Computed values

Q: What does r2SCAN+rVV10 give for C10H14Cl2F5N3Ti in C2/c?
A: The c-axis electron effective mass is 2.8 m_0.

Task: estimate the r2SCAN meta-GGA result for K3BS3O12 in Ibca.
Answer: electron effective mass along a 0.59 m_0, electron effective mass me* along the b direction 0.62 m_0 and c-axis electron effective mass 0.65 m_0

Q: What does r2SCAN+rVV10 give for alpha-Bi5O7I?
A: The electron effective mass me* along the b direction is 0.77 m_0, the electron effective mass along a is 1.1 m_0 and the c-axis electron effective mass is 1.3 m_0.

Task: estimate the r2SCAN+rVV10 result for La6CoCl10 in P-1.
Answer: me* at 16° from [1−10] 13 m_0, electron effective mass at 24° from the normal to the ac plane 16 m_0 and effective electron mass at 8° to the c direction 19 m_0

Q: What does r2SCAN+U give for Ra3VO5 in I4/mcm?
A: The me* (∥ ab) is 5.5 m_0 and the c-axis electron effective mass is 7.6 m_0.

Q: What does r2SCAN+rVV10 give for MnSb2N4H8S4 in C2/c?
A: The c-axis electron effective mass is 0.20 m_0 and the electron effective mass me* along the b direction is 1.1 m_0.

Q: What does r2SCAN+U give for Co3(C2O4)(SeO3)2 in C2/m?
A: The electron m* at 10° relative to the a–b plane normal is 1.8 m_0, the electron m* at 10° relative to the a axis is 2.8 m_0 and the electron effective mass me* along the b direction is 5.3 m_0.

Task: estimate the r2SCAN+rVV10 result for Cs2Mg3S4 in Ibam.
Answer: c-axis electron effective mass 0.46 m_0, electron effective mass me* along the b direction 0.50 m_0 and electron effective mass along a 0.54 m_0